DFT results

BiMn2Te [P-6m2, #187] was studied in r²SCAN, where its unscreened plasma energy of free electrons equals 2.50 eV, its least unscreened plasma energy over polarisations equals 1.33 eV, its lowest plasmon equals 15.31 eV, its sunlight absorbed by an opaque piece equals 50 %, its daylight through a 10 nm film equals 20 % and its width of hyperbolic range equals 0.10 eV.